First-principles data

Within GAM, Ga2Al3As3Sb2 (#119) (remark: doubtful: it includes the strain energy of another functional's geometry) is found to have a formation energy of 0.11 eV atom⁻¹.
AgCdHgAlTe4 (I-4) was studied in GGA-PBEsol, where its formation energy equals -0.28 eV atom⁻¹.
NiSn4 (#125) was studied in HSE (remark: doubtful: it includes the strain energy of another functional's geometry), where its formation energy equals -0.05 eV atom⁻¹.
LuSc3Ni2Ga2 (#107) was studied in GGA-PBEsol, where its formation energy equals -0.56 eV atom⁻¹.
Within TPSS, PtPdSe3S (#8) (remark: doubtful: it includes the strain energy of another functional's geometry) is found to have a formation energy of -0.24 eV atom⁻¹.
Within r²SCAN+rVV10, Ti2Mo2Se7Te (#6) is found to have a formation energy of -0.81 eV atom⁻¹.
Within GGA-PBEsol, Ca4H3F5 (#215) is found to have a formation energy of -2.67 eV atom⁻¹.
Within HSE, Ca2AgIn (#51) (remark: doubtful: it includes the strain energy of another functional's geometry) is found to have a formation energy of -0.36 eV atom⁻¹.
Within rev-vdW-DF2, SrAl2Ge2O8 (#147) (remark: doubtful: it includes the strain energy of another functional's geometry) is found to have a formation energy of -2.58 eV atom⁻¹.
Within HSE, In6Ga2Bi (C2/m) (remark: doubtful: it includes the strain energy of another functional's geometry) is found to have a formation energy of 0.05 eV atom⁻¹.
A free-standing 2D crystal of MnNiS4 (#12) (1 layer) was studied in r²SCAN (remark: doubtful: it includes the strain energy of another functional's geometry), where its formation energy equals -0.54 eV atom⁻¹.
SnGe3 (#5) was studied in PET-MAD-S 1.6 (machine-learned potential), where its formation energy equals 0.03 eV atom⁻¹.
Within PET-MAD-S 1.6+D3(BJ) (machine-learned potential), BeZnTeSe (#26) is found to have a formation energy of -0.65 eV atom⁻¹.
Within BLYP, LiCuZnHfS4 (#16) is found to have a formation energy of -1.14 eV atom⁻¹.
HfNb2WC4 (Cm) was studied in r²SCAN, where its formation energy equals -0.61 eV atom⁻¹.
Within HSE, HfSnS3Se (#44) is found to have a formation energy of -1.01 eV atom⁻¹.
Rb2AgCl7 (#12) was studied in PET-OMAD-S (machine-learned potential), where its formation energy equals -0.98 eV atom⁻¹.
Within r²SCAN+SOC, RbAu2PSe4 (#23) (remark: doubtful: it includes the strain energy of another functional's geometry) is found to have a formation energy of -0.43 eV atom⁻¹.
Within HSE, Ag2CuAl (P4mm) (remark: doubtful: it includes the strain energy of another functional's geometry) is found to have a formation energy of -0.07 eV atom⁻¹.
Rb2CaSn2Se4 (#12) was studied in r²SCAN, where its formation energy equals -1.22 eV atom⁻¹.
Within GGA-PBEsol, Ru7Ir5 (P3m1) is found to have a formation energy of -0.02 eV atom⁻¹.
Within SCAN+rVV10, CuSnSbSe3 (#11) (remark: doubtful: it includes the strain energy of another functional's geometry) is found to have a formation energy of -0.22 eV atom⁻¹.
Within DFT-LDA, Cs4BeAsP (#160) is found to have a formation energy of -0.44 eV atom⁻¹.
Within PET-MAD-S 1.6 (machine-learned potential), InAl4P3As2 (#44) is found to have a formation energy of -0.61 eV atom⁻¹.